| Crystal | Symmetry | Case | Functional | E_form [eV per atom] | experimental value |
|---|---|---|---|---|---|
| Sc5As2 | Cmcm | - | GGA-PBEsol | -0.86 | - |
| BiAsSe3 | P21/c, monoclinic | - | vdW-DF-cx | -0.20 | - |
| Cu2V2O7 | P-1 | - | r2SCAN+U | -1.78 | - |
| AgCu2SbS4 | I-42m, tetragonal | - | r2SCAN+rVV10 | -0.26 | - |
| alpha-NiMoO4 | C2/m | - | r2SCAN+rVV10 | -1.86 | formation enthalpy -251.3 kcal/mol (298 K) |
| Ta3Ru8Al3Sn2 | P4/mmm, tetragonal | - | r2SCAN+rVV10 | -0.64 | - |
| ScGa7N8 | Cm | - | r²SCAN | -0.77 | - |
| Sc2Ti6C7 | C2/m | - | revTPSS | -0.87 | - |
| Ga2GeSe | I-42d, tetragonal | - | r²SCAN | -0.35 | - |
| Ba2LaZr3AsO8 | Pmma, orthorhombic | - | r²SCAN | -3.35 | - |
| Ba11Bi4Te5 | Cc, monoclinic | - | r2SCAN+rVV10 | -1.62 | - |
| ThMg27B56 | P6/m, hexagonal | - | r²SCAN | -0.18 | - |
| Ti3Co4Sb3 | Imm2 | - | r²SCAN | -0.46 | - |
| Ni4Ga2AlSi4P | P-42m, tetragonal | - | revTPSS | -0.40 | - |
| Pd5Al4Sn2 | P-3m1, trigonal | - | r²SCAN | -0.67 | - |
| MnCo10Ga9 | I4/m, tetragonal | - | r²SCAN | -0.19 | - |
| K2Ba2Zr2Nb10O17F2 | I4/mmm, tetragonal | - | r²SCAN | -2.77 | - |
| TiRuIrGa | F-43m, cubic | - | r²SCAN | -0.88 | - |
| Ba3PtO4 | Pmm2 | - | r²SCAN | -2.33 | - |
| Y4Co7Ga | R-3m | - | r²SCAN | -0.16 | - |
| NaLa4AgO8 | Cmmm | no spin | r²SCAN | -2.91 | - |
| Hf8Tl2Al2N5 | P-3m1 | - | GGA-PBEsol | -1.21 | - |
| Nb3PbC2S2 | R-3m | - | r²SCAN | -0.81 | - |
| GeAs | P63/m | - | r²SCAN | -0.04 | - |
| ordered In0.5Ga0.5F2 | Pnma, orthorhombic | - | r2SCANh | -2.60 | - |
| AlThTaO6 | P212121, orthorhombic | - | HSE06 | -3.31 | - |
| Hf3B2Te | P-3m1 | - | r²SCAN | -0.72 | - |
| Zr5AgHg2 | P42/mcm, tetragonal | - | r²SCAN | -0.16 | - |
| yttrium oxycyanamide | P-3m1, trigonal | - | r2SCAN+rVV10 | -2.44 | - |
| BaLa8 | C2/m, monoclinic | - | r2SCAN+rVV10 | 0.02 | - |
| LiSbSe2 | Fd-3m | - | r2SCAN+rVV10 | -0.71 | - |
| H2Si2C2O | P-3m1 | - | r²SCAN | -0.81 | - |